Task: estimate the rev-vdW-DF2 result for CH3NC* → CH2NC* + H* on Al/Rh-terminated RhAl(110) (remark: not checked against measurements).
Answer: reaction energy (each species adsorbed separately) 0.62 eV

Task: estimate the r2SCAN+rVV10//rev-vdW-DF2 result for the bond scission of adsorbed CCHCHCHCCH2CH2CHO that gives CCHCHCHCCH2CH2CO* and H* on rhodium (111) (remark: not checked against measurements; the slab's lower magnetic state isn't used).
Answer: reaction energy (each species adsorbed separately) -0.73 eV

Q: What does RPBE//rev-vdW-DF2 give for the bond scission of adsorbed CH3C that gives CH2C* and H* on molybdenum (110) (remark: not checked against measurements)?
A: The reaction energy (each species adsorbed separately) is 0.08 eV.

Task: estimate the optB88-vdW//rev-vdW-DF2 result for CH2NH2* → CH2NH* + H* on the Si-terminated Mo3Si(110) surface (remark: not checked against measurements).
Answer: reaction energy (each species adsorbed separately) 0.42 eV

Task: estimate the optB88-vdW//rev-vdW-DF2 result for the formation of EtCp_ads and H_ads from EtCpH_ads on the Ir(211) slab (EtCpH: 1-ethylcyclopentadiene) (remark: not checked against measurements).
Answer: reaction energy (each species adsorbed separately) -0.24 eV

Q: What does optB88-vdW//r2SCAN+rVV10 give for the reaction Ru(cymene)(chd) → Ru(cymene)* + chd (Ru(cymene)(chd) = (1,3-cyclohexadiene)(p-cymene)ruthenium) on amorphous Al2O3 with 7.2 OH per nm² (1.11 nm² cell) (remark: not checked against measurements; one patch of a glass that a learned potential made; other bonds change too; the slab has a lower form)?
A: The reaction energy (from the separated reactants to the separated products) is 2.22 eV.

Q: What does HSE06-D3(BJ)//r2SCAN+rVV10 give for the reaction Zr(NMe2)4 → Zr(NMe2)3* + NMe2* (Zr(NMe2)4 = tetrakis(dimethylamido)zirconium) at a full inhibitor layer of acetic acid (bound by AcOH + OH* → C2H3O2* + H2O; 4.5 per nm²), less one molecule per cell, on hydroxylated monoclinic ZrO2 (-111) surface with a bridging OH density of 4.5 nm⁻² (supercell area of 1.33 nm²) (remark: not checked against measurements; in the adsorbed product the ligand only bridges to the surface)?
A: The reaction energy (from the separated reactants to the adsorbed products) is -0.27 eV.

Q: What does optB88-vdW//rev-vdW-DF2 give for the reaction Ta(CH3)3Cl2* + AlH2* → Ta(CH3)3Cl* + AlH2Cl* on Al-terminated Al3Ta(110) (remark: this method puts whole depositions too far uphill; an adsorbed state has a lower form, perhaps behind a barrier)?
A: The reaction energy (each species adsorbed separately) is -2.19 eV.

Q: What does rev-vdW-DF2//r2SCAN+rVV10 give for the reaction Ta(NMe2)5 → Ta(NMe2)4* + NMe2* (Ta(NMe2)5 = pentakis(dimethylamido)tantalum) at a full inhibitor layer of aniline (bound by aniline → C6H6N* + ½ H2; 2.0 per nm²) on bare (110) face of tungsten (supercell area of 1.48 nm²) (remark: not checked against measurements; a product has no bond to the surface, and might desorb)?
A: The reaction energy (from the separated reactants to the adsorbed products) is -0.55 eV.

Q: What does RPBE//r2SCAN+rVV10 give for the ligand transfer F* + HCl → Cl* + HF, which hands Cl to a top Zn atom (originally bonded to 5 F) on ZnF2(110) (cell area 1.65 nm²) (remark: not checked against measurements)?
A: The reaction energy (from the separated reactants to the separated products) is 0.05 eV, the reaction energy (from the separated reactants to the adsorbed products, before desorption) is -0.26 eV, the desorption energy of the gaseous product is 0.31 eV and the reaction energy (from the separated reactants to the separated products, in the surface's lowest form found) is -0.08 eV.

Q: What does optB88-vdW//r2SCAN+rVV10 give for the reaction Hf(NMe2)4 → HfC8H24N4(H)* (in which the surface's O-H bond parts, with what it took from the surface in brackets; Hf(NMe2)4 = tetrakis(dimethylamido)hafnium) at a full inhibitor layer of aniline (bound by aniline + OH* → C6H6N* + H2O; 4.2 per nm²), less one molecule per cell, on amorphous HfO2 with 6.7 OH per nm² (1.19 nm² cell) (remark: not checked against measurements; one patch of a glass that a learned potential made)?
A: The reaction energy (from the separated reactants to the adsorbed products) is -1.54 eV.

Q: What does optB88-vdW//r2SCAN+rVV10 give for the reaction [C6H5N]H* + Ru(EtCp)2 → [C6H5N]Ru(EtCp)* + EtCpH (Ru(EtCp)2 = bis(ethylcyclopentadienyl)ruthenium) at a full inhibitor layer of aniline (bound by aniline + OH* → C6H6N* + H2O; 2.7 per nm²), less one molecule per cell, on a-TiO2 (4.1 OH/nm²) (supercell area of 1.46 nm²) (remark: not checked against measurements; one patch of a glass that a learned potential made; the separated products may be too high)?
A: The reaction energy (from the separated reactants to the separated products) is 0.66 eV.